Crystal  Space group  Case  experiment  Theory  Formation energy [eV atom⁻¹]
YGaSe2  R-3m  -  -  r2SCAN+rVV10  -1.41
RhAu₃Cl₆  R3̄  -  -  r²SCAN  -0.55
CdPd₅As  P4/mmm  -  -  r²SCAN  -0.41
GaKF₄  P2₁/m  -  -  r2SCAN+rVV10  -3.06
AcGdLa₂O₆  Pm  -  -  r²SCAN  -3.65
RhIn2  Fddd  -  -  GGA-PBEsol  -0.36
Nb₂Ba₆O₁₁  Cm  -  -  r²SCAN  -3.04
MgGeTe₂  P3̄m1  -  -  r2SCAN+rVV10  -0.47
WO3  P4/nmm  no spin  WO3 (distorted ReO3 type): formation enthalpy -200 kcal/mol (298 K)  r²SCAN  -2.30
InAlSiS4  I222  -  -  r²SCAN  -0.89
RhCa  Pm3̄m  -  -  r2SCAN+rVV10  -0.24
Pt₂EuBa₂  P3̄m1  -  -  GGA-PBE  -0.73